Relaxed structures from a DFT study of interstitial O near the interface of amorphous HfO2 on amorphous Al2O3

They can include metastable forms and reference structures, such as a clean host or a free molecule. Learned potentials proposed many of the starting structures, and made any amorphous part.

A periodic cell (Al52Hf40O159, charge -2), relaxed in r2SCAN:
251
Lattice="11 0 0 0 11 0 0 0 23.3476" pbc="T T T"
O 6.615 2.655 0.001
Al 7.733 5.711 -0.002
O 0.707 4.494 0.135
Hf 10.97 6.539 0.23
Al 3.282 7.159 0.186
Hf 1.181 9.547 0.328
Hf 4.676 2.22 0.438
O 2.421 0.192 0.475
O 9.626 2.999 0.528
O 6.993 7.204 0.647
O 3.736 5.47 0.669
Hf 8.159 1.703 0.863
Hf 4.45 10.008 1.035
O 8.883 10.806 0.987
O 1.436 7.655 1.195
Hf 8.022 8.918 1.186
O 9.856 8 1.319
O 4.421 7.814 1.5
O 0.945 1.899 1.611
O 7.515 4.952 1.618
O 6.31 9.984 1.728
O 5.089 3.679 1.944
Hf 5.496 5.799 1.861
O 4.377 1.024 2.002
Hf 0.064 3.7 2.127
O 10.248 5.563 2.071
O 0.593 9.982 2.197
O 3.062 9.808 2.538
Hf 2.243 0.694 2.711
O 7.111 1.524 2.688
O 1.704 4.344 2.953
Hf 0.145 8.12 3.009
O 8.078 9.098 3.277
Hf 8.534 5.267 3.382
O 9.55 3.397 3.509
O 6.782 6.488 3.48
Hf 5.275 2.564 3.649
O 4.318 6.223 3.589
O 1.799 7.157 3.639
Hf 3.603 8.131 3.598
Hf 6.883 10.692 3.73
O 3.461 1.689 4.112
O 9.628 7.017 4.111
O 5.126 9.478 4.102
O 7.048 3.884 4.278
O 1.162 0.849 4.368
O 8.845 0.389 4.518
Hf 2.634 5.131 4.477
O 4.484 4.08 4.612
O 0.058 9.035 4.822
Hf 8.4 2.356 4.948
Hf 7.674 7.886 4.879
O 6.362 1.427 5.146
Hf 5.819 5.48 5.435
Hf 10.713 10.968 5.381
O 1.898 3.503 5.502
O 7.928 5.897 5.568
O 3.334 8.111 5.61
O 6.947 9.79 5.649
O 1.473 6.051 5.95
O 5.937 7.477 5.928
Hf 2.593 1.585 6.04
O 10.257 1.95 6.056
O 10.199 5.074 6.065
Hf 10.637 7.181 6.104
Hf 4.879 9.288 6.245
O 4.131 0.184 6.25
O 8.941 8.456 6.318
O 3.982 5.557 6.631
O 1.397 10.988 6.749
O 8.188 3.125 6.786
O 4.256 2.734 6.892
Hf 0.759 4.191 7.008
Hf 5.622 1.256 7.3
O 6.407 4.973 7.348
O 0.992 8.204 7.337
Hf 8.525 5.031 7.419
O 9.931 10.619 7.38
Hf 2.746 7.039 7.465
Hf 7.974 9.868 7.46
O 7.737 0.849 7.605
O 1.605 2.414 7.807
O 9.749 6.76 7.888
O 5.881 10.174 7.924
Hf 9.493 1.788 8.001
O 3.799 8.704 8.049
Hf 4.747 4.227 8.26
O 1.615 5.447 8.337
O 10.135 3.803 8.354
Hf 0.706 9.952 8.35
O 5.975 2.612 8.8
O 4 0.937 8.874
O 0.013 0.827 9.346
O 4.123 6.011 9.273
O 8.319 9.141 9.284
O 8.357 5.444 9.479
O 3.274 3.559 9.587
Hf 4.322 10.014 9.564
Hf 2.187 1.756 9.665
O 2.145 10.41 9.743
Hf 9.431 7.337 9.82
O 8.894 2.205 9.926
O 10.976 8.712 9.889
O 2.21 7.345 10.113
O 5.771 8.511 10.136
Hf 2.231 5.277 10.244
O 0.887 3.757 10.523
Hf 9.537 4.065 10.482
O 5.869 0.045 10.563
Hf 5.424 2.07 10.712
O 5.529 4.072 10.886
Hf 4.488 7.184 10.911
O 10.512 6.026 10.986
Hf 7.276 9.636 11.03
Hf 10.185 0.868 11.26
O 3.604 1.609 11.32
O 3.616 9.023 11.33
Hf 1.503 8.898 11.372
O 8.394 7.868 11.486
O 1.22 1.448 11.628
O 8.278 0.291 11.732
O 8.224 4.471 12.029
O 3.2 5.912 12.039
O 10.137 2.744 12.072
Al 6.486 4.798 12.079
O 6.112 6.543 12.062
O 10.924 10.114 12.101
Al 0.842 3.21 12.223
O 6.402 2.072 12.594
Al 10.711 6.28 12.746
Al 2.666 1.22 12.778
O 1.077 7.455 12.857
Al 7.477 7.365 12.961
O 6.871 9.123 12.992
O 0.591 4.783 13.119
O 2.059 10.452 13.241
Al 8.063 1.355 13.256
O 2.168 2.915 13.403
O 9.049 6.347 13.571
Al 2.696 6.59 13.637
O 4.166 0.649 13.687
O 9.78 0.753 13.671
O 6.566 4.608 13.865
Al 0.265 10.661 13.869
Al 8.351 4.557 13.953
O 3.487 8.184 14.019
Al 5.577 1.571 14.097
O 8.592 2.819 14.259
Al 3.519 10.01 14.269
O 6.971 0.504 14.482
O 4.329 5.865 14.502
Al 6.798 9.742 14.649
Al 1.469 4.074 14.699
O 6.716 7.305 14.737
O 0.81 1.184 14.911
Al 10.161 2.105 14.907
Al 4.862 7.533 15.021
Al 5.352 4.608 15.115
O 1.902 5.823 15.099
O 10.767 9.636 15.245
O 5.186 2.805 15.345
O 5.142 9.5 15.283
O 10.785 3.795 15.367
O 8.173 9.183 15.627
O 8.387 5.193 15.796
O 2.989 10.756 15.804
Al 8.159 7.299 15.883
O 2.354 3.174 16.014
Al 2.136 1.311 16.062
O 9.931 7.078 16.235
O 9.577 1.197 16.315
Al 9.286 10.398 16.37
Al 10.196 5.17 16.451
Al 0.008 8.453 16.543
O 4.271 7.355 16.691
Al 2.218 6.243 16.833
O 5.803 4.869 16.875
Al 4.301 10.281 16.999
Al 5.45 2.391 17.118
O 1.577 7.91 17.19
O 5.219 0.727 17.282
Al 7.588 4.628 17.311
O 7.197 2.822 17.351
O 0.664 5.507 17.392
O 7.315 7.152 17.482
Al 8.455 1.623 17.567
O 7.964 10.946 17.622
O 10.298 9.694 17.683
O 2.419 1.523 17.774
Al 2.501 3.367 17.801
Al 5.576 7.61 17.823
O 9.533 4.331 17.929
O 3.147 5.167 17.912
O 5.498 9.331 18.035
O 2.933 10.044 18.236
O 4.364 3.149 18.402
Al 4.863 4.961 18.461
Al 2.074 8.643 18.729
Al 6.861 10.194 18.726
O 1.127 3.544 18.967
O 7.564 5.092 19.047
O 9.104 1.998 19.132
Al 0.095 5.047 19.069
O 5.279 6.569 19.185
Al 2.636 0.481 19.277
Al 7.97 6.918 19.262
Al 10.612 10.353 19.335
O 9.705 6.802 19.484
O 7.645 8.8 19.513
O 0.806 0.607 19.581
Al 8.764 3.796 19.569
O 0.625 8.954 19.706
O 3.003 7.896 20.002
O 6.65 0.405 20.068
O 1.069 6.215 20.059
Al 0.949 2.289 20.194
O 2.711 1.986 20.299
O 5.305 4.417 20.279
Al 3.933 3.209 20.438
Al 8.236 1.222 20.533
O 10.194 4.197 20.546
Al 10.936 7.527 20.477
O 9.389 10.736 20.522
O 3.703 10.612 20.588
O 7.765 3.01 20.815
Al 2.652 6.305 20.872
Al 5.677 6.054 21.009
O 7.236 6.909 21.002
Al 5.247 0.255 21.241
O 2.959 4.532 21.202
Al 7.23 8.652 21.226
Al 3.954 8.842 21.195
O 5.029 2.225 21.456
O 5.642 9.34 21.466
Al 6.371 3.433 21.696
O 4.306 6.946 21.769
O 0.45 2.429 21.897
O 10.953 8.045 22.179
O 8.345 1.048 22.286
Al 10.316 3.836 22.363
Al 9.392 10.632 22.403
O 6.336 5.046 22.455
O 1.948 6.372 22.534
O 8.316 9.185 22.467
O 9.369 5.468 22.731
O 0.117 10.96 22.758
O 3.145 8.919 22.876
O 5.097 0.329 23.008
Al 2.497 4.575 22.989
Al 1.311 1.522 23.219
O 2.821 2.809 23.267

A periodic cell (Al52Hf40O159), relaxed in r2SCAN:
251
Lattice="11 0 0 0 11 0 0 0 23.3476" pbc="T T T"
Al 7.767 5.653 0.024
O 0.733 4.5 0.133
Al 3.291 7.14 0.107
Hf 0.036 6.543 0.176
Hf 4.7 2.227 0.423
Hf 1.122 9.431 0.399
O 9.707 3.051 0.492
O 3.675 5.417 0.643
O 7.329 7.249 0.564
O 2.349 0.122 0.652
Hf 8.166 1.853 0.814
Hf 8.05 8.97 1.043
O 10.097 8.327 1.062
Hf 4.47 9.95 1.061
O 1.671 7.515 1.228
O 4.364 7.863 1.392
O 8.608 0.012 1.482
O 7.678 4.773 1.557
O 0.938 1.954 1.696
O 6.318 9.852 1.758
O 4.422 1.12 2.036
O 5.065 3.638 1.952
Hf 10.992 3.784 2.074
O 10.26 5.822 2.062
Hf 4.946 5.658 2.267
O 0.921 9.579 2.482
O 7.024 1.756 2.566
Hf 2.397 0.828 2.751
O 3.44 10.024 2.798
O 1.628 4.37 2.918
Hf 10.448 8.035 3.069
O 8.408 8.939 3.132
Hf 2.564 8.251 3.216
Hf 8.32 5.196 3.333
O 6.545 6.384 3.392
O 3.525 6.525 3.363
Hf 7.343 10.882 3.372
O 9.533 3.468 3.52
Hf 5.347 2.615 3.713
O 1.004 7.028 3.97
O 3.453 1.967 4.133
O 4.49 4.578 4.209
O 9.269 6.87 4.235
O 9.045 0.472 4.367
O 1.264 0.781 4.413
O 7.029 3.868 4.363
Hf 2.413 5.186 4.463
O 6.182 9.623 4.563
Hf 7.344 7.859 4.703
O 10.693 9.009 4.947
O 6.616 1.286 4.962
Hf 8.456 2.404 5.003
O 3.026 8.646 5.1
Hf 10.737 10.961 5.426
O 1.822 3.528 5.52
O 7.679 5.97 5.743
Hf 5.728 5.395 5.789
O 5.553 7.434 5.763
O 4.143 0.323 6.047
Hf 2.486 1.575 5.997
Hf 10.821 7.187 6.045
Hf 4.63 9.3 5.968
O 10.279 1.935 6.115
O 5.309 3.101 6.124
O 10.259 5.157 6.134
O 1.607 6.064 6.198
O 8.302 8.718 6.169
O 8.23 3.229 6.81
O 1.396 10.977 6.786
O 4.125 2.868 6.975
O 4.009 5.513 6.988
Hf 0.787 4.209 7.119
Hf 5.62 1.254 7.212
O 1.046 8.205 7.389
O 9.908 10.576 7.388
O 7.716 0.888 7.524
Hf 8.556 5.167 7.454
Hf 7.92 9.883 7.617
O 5.876 10.148 7.604
O 6.475 5.095 7.729
O 1.674 2.429 7.805
Hf 2.71 6.957 7.844
O 9.633 7.047 7.768
O 3.786 8.708 7.891
Hf 9.458 1.827 8.028
O 10.156 3.804 8.382
Hf 0.673 9.956 8.377
O 1.485 5.444 8.562
O 3.929 0.841 8.656
Hf 4.878 4.297 8.656
O 5.918 2.492 8.831
O 0.012 0.851 9.339
O 8.425 9.235 9.388
Hf 4.32 9.978 9.438
O 8.527 5.521 9.513
O 4.127 6.037 9.484
Hf 2.253 1.722 9.629
O 3.198 3.604 9.719
O 2.164 10.399 9.732
Hf 9.502 7.365 9.828
O 0.032 8.738 9.939
O 8.876 2.227 9.956
O 2.263 7.395 10.056
O 5.8 8.51 10.063
O 5.958 0.019 10.328
Hf 2.145 5.289 10.448
O 0.811 3.741 10.546
Hf 9.626 4.061 10.505
Hf 5.62 1.968 10.783
O 5.662 4.067 10.76
O 10.654 6.069 10.983
Hf 4.542 7.254 11.034
Hf 7.292 9.623 11.064
O 3.756 1.517 11.227
Hf 10.21 0.854 11.265
O 3.676 9.097 11.297
Hf 1.552 8.958 11.402
O 8.444 7.878 11.486
O 1.316 1.439 11.576
O 8.283 0.297 11.745
O 8.289 4.463 12.022
Al 6.556 4.793 12.045
O 10.181 2.692 12.116
O 3.245 5.969 12.093
O 6.19 6.54 12.054
O 10.979 10.144 12.111
Al 0.888 3.152 12.229
O 6.478 2.097 12.634
Al 2.775 1.21 12.713
Al 10.789 6.294 12.756
O 1.144 7.486 12.861
Al 7.555 7.353 12.979
O 6.886 9.11 12.996
O 0.71 4.787 13.052
O 2.135 10.458 13.205
Al 8.136 1.354 13.297
O 2.268 2.901 13.351
O 9.121 6.334 13.548
O 4.264 0.647 13.635
O 9.819 0.734 13.694
Al 2.757 6.628 13.684
O 6.604 4.608 13.832
Al 0.336 10.686 13.878
Al 8.394 4.558 13.964
O 3.588 8.207 13.974
Al 5.639 1.577 14.145
Al 3.6 10.027 14.249
O 8.638 2.823 14.278
O 7.029 0.504 14.491
O 4.387 5.889 14.513
Al 1.548 4.082 14.669
O 6.788 7.304 14.734
Al 6.855 9.745 14.658
O 0.874 1.209 14.875
Al 10.222 2.121 14.905
Al 4.936 7.551 15.032
Al 5.412 4.628 15.116
O 1.947 5.834 15.087
O 10.841 9.636 15.21
O 5.234 2.826 15.346
O 10.843 3.825 15.301
O 5.204 9.511 15.281
O 8.239 9.191 15.609
O 8.429 5.203 15.779
O 3.064 10.787 15.765
Al 8.213 7.316 15.902
Al 2.2 1.329 16.033
O 2.413 3.188 15.982
O 9.986 7.08 16.204
O 9.661 1.218 16.321
Al 9.339 10.42 16.344
Al 10.244 5.179 16.421
Al 0.068 8.451 16.503
O 4.332 7.386 16.689
Al 2.259 6.241 16.827
O 5.86 4.891 16.869
Al 4.361 10.299 16.987
Al 5.507 2.409 17.121
O 1.635 7.912 17.153
O 5.289 0.742 17.258
O 7.25 2.843 17.333
Al 7.645 4.647 17.312
O 0.714 5.495 17.354
O 7.366 7.177 17.488
Al 8.514 1.652 17.553
O 10.351 9.69 17.626
O 8.02 10.974 17.595
O 2.484 1.533 17.74
Al 2.552 3.372 17.778
Al 5.625 7.637 17.836
O 9.579 4.351 17.905
O 3.198 5.172 17.891
O 5.555 9.359 18.032
O 2.986 10.058 18.195
O 4.413 3.16 18.387
Al 4.912 4.98 18.449
Al 2.15 8.645 18.688
Al 6.916 10.235 18.711
O 1.176 3.535 18.939
Al 0.157 5.037 19.029
O 7.618 5.115 19.049
O 9.134 2.042 19.122
Al 2.693 0.492 19.247
O 5.316 6.582 19.18
Al 10.703 10.367 19.228
Al 8.026 6.955 19.265
O 0.867 0.62 19.546
O 9.756 6.831 19.475
O 7.707 8.855 19.504
Al 8.814 3.826 19.565
O 0.691 8.973 19.647
O 1.14 6.225 19.974
O 3.064 7.902 19.969
O 6.711 0.412 20.095
Al 1.006 2.294 20.189
O 2.758 1.986 20.268
O 5.342 4.431 20.258
Al 3.98 3.202 20.39
Al 0.025 7.54 20.422
O 9.47 10.793 20.384
Al 8.268 1.279 20.527
O 10.27 4.204 20.518
O 3.75 10.623 20.556
O 7.831 3.036 20.837
Al 2.705 6.294 20.819
Al 5.729 6.084 21.003
O 7.268 6.973 20.968
O 2.991 4.507 21.166
Al 7.258 8.704 21.206
Al 3.955 8.871 21.191
Al 5.271 0.273 21.253
O 5.069 2.215 21.403
O 5.659 9.35 21.506
Al 6.381 3.473 21.63
O 4.319 6.941 21.766
O 0.484 2.393 21.901
O 0.077 8.078 22.126
Al 9.553 10.653 22.131
O 8.503 1.043 22.303
Al 10.371 3.851 22.318
O 6.416 5.071 22.384
O 8.386 9.353 22.4
O 1.945 6.335 22.453
O 9.445 5.483 22.711
O 3.049 8.941 22.819
Al 2.495 4.531 22.932
O 0.082 10.948 22.92
O 5.076 0.327 23.031
Al 1.3 1.51 23.304
O 6.607 2.676 23.265
O 2.813 2.756 23.267

A periodic cell (Al52Hf40O159), relaxed in r2SCAN:
251
Lattice="11 0 0 0 11 0 0 0 23.3476" pbc="T T T"
Al 7.722 5.719 0.019
Al 3.301 7.166 0.107
O 0.735 4.516 0.153
Hf 0.024 6.554 0.196
Hf 4.705 2.212 0.386
Hf 1.161 9.453 0.364
O 9.663 3.099 0.526
O 7.281 7.338 0.492
O 2.387 0.142 0.631
O 3.71 5.449 0.664
Hf 8.177 1.837 0.794
O 10.116 8.334 1.091
Hf 8.085 8.996 1.061
Hf 4.5 10.014 1.089
O 1.674 7.544 1.198
O 4.29 7.965 1.422
O 8.655 0.015 1.483
O 7.433 4.973 1.62
O 0.945 1.954 1.689
O 6.345 9.88 1.791
O 5.064 3.567 1.91
O 4.421 1.105 2.006
O 10.187 5.764 2.048
Hf 0.043 3.8 2.117
Hf 5.061 5.544 2.246
O 0.997 9.667 2.444
O 7.041 1.755 2.55
Hf 2.383 0.799 2.76
O 3.5 10.058 2.865
O 1.632 4.404 3.001
Hf 10.558 8.137 3.099
Hf 2.696 8.216 3.126
O 8.426 8.97 3.153
Hf 8.355 5.237 3.341
O 3.654 6.502 3.369
Hf 7.387 10.909 3.384
O 9.536 3.498 3.521
O 6.522 6.416 3.54
Hf 5.347 2.587 3.708
O 1.101 7.073 3.802
O 3.461 1.942 4.127
O 4.558 4.516 4.124
O 9.329 6.91 4.235
O 7.067 3.884 4.342
O 9.072 0.533 4.39
O 1.254 0.846 4.438
Hf 2.441 5.318 4.538
Hf 7.376 7.904 4.73
O 6.277 9.687 4.652
O 10.733 9.075 4.926
O 6.638 1.319 4.968
Hf 8.458 2.457 5.022
O 3.065 8.566 5.082
Hf 10.752 0.008 5.45
O 1.859 3.58 5.543
Hf 5.67 5.481 5.68
O 7.676 6.003 5.773
O 5.664 7.554 5.87
Hf 2.494 1.627 6.011
Hf 4.613 9.318 5.968
O 4.154 0.364 6.063
O 5.315 3.104 6.112
O 10.056 5.107 6.146
O 1.291 6.101 6.108
Hf 10.497 7.212 6.092
O 10.284 2.023 6.167
O 8.504 8.619 6.204
O 3.762 5.793 6.442
O 1.396 0.01 6.811
O 8.124 3.18 6.874
O 4.165 2.959 7.034
Hf 0.658 4.191 7.041
Hf 5.636 1.276 7.203
O 0.89 8.237 7.341
O 9.882 10.604 7.387
O 7.701 0.838 7.54
Hf 8.413 5.112 7.49
O 6.277 5.112 7.641
Hf 2.553 7.007 7.62
Hf 7.899 9.839 7.587
O 5.858 10.14 7.623
O 1.631 2.448 7.809
O 3.697 8.73 7.839
O 9.55 6.959 7.859
Hf 9.421 1.81 8.064
O 10.085 3.806 8.415
O 1.513 5.408 8.431
Hf 0.636 9.969 8.38
O 3.91 0.844 8.648
Hf 4.949 4.198 8.823
O 5.973 2.421 8.91
O 10.976 0.846 9.353
O 4.125 6.007 9.374
O 8.386 9.245 9.372
Hf 4.277 9.959 9.395
Hf 2.237 1.714 9.603
O 8.399 5.487 9.555
O 3.181 3.591 9.683
O 2.137 10.401 9.727
Hf 9.444 7.349 9.867
O 10.983 8.727 9.933
O 8.841 2.208 9.987
O 2.219 7.385 9.983
O 5.782 8.49 10.021
Hf 2.144 5.311 10.33
O 5.888 10.97 10.367
O 0.792 3.801 10.541
Hf 9.591 4.061 10.515
O 5.645 4.029 10.803
Hf 5.646 1.886 10.863
Hf 4.518 7.225 10.945
O 10.577 6.069 10.994
Hf 7.255 9.614 11.065
O 3.754 1.541 11.233
Hf 10.185 0.865 11.285
O 3.645 9.054 11.252
Hf 1.525 8.936 11.373
O 8.389 7.882 11.498
O 1.307 1.468 11.557
O 8.236 0.299 11.756
O 8.261 4.449 12.049
O 3.212 5.968 12.032
O 6.148 6.53 12.037
O 10.179 2.71 12.111
Al 6.537 4.794 12.077
O 10.968 10.147 12.1
Al 0.886 3.189 12.213
Al 2.756 1.226 12.709
O 6.465 2.098 12.698
Al 10.758 6.291 12.766
O 1.119 7.479 12.837
Al 7.502 7.35 12.988
O 6.839 9.111 12.997
O 0.663 4.791 13.082
O 2.123 10.469 13.19
Al 8.115 1.342 13.33
O 2.251 2.916 13.35
O 4.247 0.65 13.64
O 9.085 6.346 13.554
Al 2.741 6.618 13.648
O 9.812 0.74 13.676
O 6.591 4.62 13.856
Al 0.331 10.684 13.869
Al 8.382 4.554 13.978
O 3.55 8.206 13.974
Al 5.617 1.558 14.2
Al 3.57 10.026 14.247
O 8.628 2.818 14.291
O 7.017 0.487 14.522
O 4.368 5.888 14.489
Al 1.527 4.086 14.673
O 6.758 7.311 14.738
Al 6.832 9.725 14.669
O 0.863 1.208 14.872
Al 10.218 2.122 14.907
Al 4.9 7.552 15.024
Al 5.386 4.635 15.125
O 1.94 5.839 15.078
O 10.829 9.633 15.197
O 10.83 3.819 15.323
O 5.174 9.505 15.283
O 5.212 2.838 15.36
O 8.23 9.179 15.604
O 8.42 5.208 15.786
O 3.037 10.781 15.765
Al 8.207 7.304 15.893
Al 2.187 1.331 16.037
O 2.395 3.189 15.985
O 9.983 7.078 16.2
O 9.646 1.209 16.311
Al 9.327 10.412 16.34
Al 10.241 5.181 16.431
Al 0.066 8.451 16.494
O 4.32 7.377 16.688
Al 2.256 6.246 16.819
O 5.849 4.894 16.873
Al 4.349 10.297 16.981
Al 5.493 2.418 17.13
O 1.631 7.916 17.148
O 5.267 0.75 17.207
O 7.241 2.842 17.335
Al 7.635 4.647 17.316
O 0.713 5.5 17.359
Al 8.504 1.647 17.549
O 7.363 7.179 17.486
O 10.352 9.692 17.617
O 8.014 10.966 17.594
O 2.469 1.537 17.745
Al 2.533 3.378 17.782
Al 5.621 7.638 17.828
O 9.575 4.357 17.912
O 3.191 5.172 17.886
O 5.559 9.364 18.026
O 2.981 10.063 18.198
O 4.4 3.16 18.395
Al 4.901 4.984 18.453
Al 2.146 8.646 18.686
Al 6.932 10.212 18.721
O 1.163 3.544 18.952
Al 0.146 5.052 19.039
O 7.613 5.117 19.049
O 9.139 2.047 19.112
O 5.312 6.588 19.178
Al 10.707 10.371 19.218
Al 2.688 0.5 19.253
Al 8.029 6.951 19.263
O 9.764 6.819 19.464
O 7.724 8.843 19.517
O 0.863 0.625 19.557
Al 8.813 3.83 19.566
O 0.687 8.973 19.646
O 1.141 6.23 19.982
O 3.066 7.905 19.962
O 6.718 0.419 20.076
Al 0.995 2.304 20.203
O 2.748 1.996 20.28
O 5.34 4.435 20.252
Al 3.974 3.209 20.395
Al 0.021 7.539 20.422
O 9.468 10.793 20.366
Al 8.273 1.282 20.513
O 10.255 4.219 20.538
O 3.759 10.637 20.548
O 7.821 3.033 20.822
Al 2.705 6.304 20.826
Al 5.724 6.09 20.995
O 7.276 6.962 20.968
Al 5.289 0.267 21.233
O 3 4.521 21.176
Al 7.274 8.691 21.229
Al 3.964 8.88 21.177
O 5.069 2.219 21.401
O 5.672 9.351 21.465
Al 6.384 3.482 21.626
O 4.326 6.956 21.768
O 0.472 2.414 21.918
O 0.06 8.067 22.125
Al 9.574 10.658 22.112
O 8.527 1.05 22.287
Al 10.353 3.871 22.346
O 6.399 5.08 22.379
O 8.406 9.371 22.405
O 1.955 6.338 22.465
O 9.411 5.504 22.74
O 3.046 8.959 22.781
Al 2.508 4.558 22.949
O 0.108 10.957 22.891
O 5.141 0.321 23.013
Al 1.32 1.533 23.303
O 6.623 2.693 23.26
O 2.819 2.779 23.261
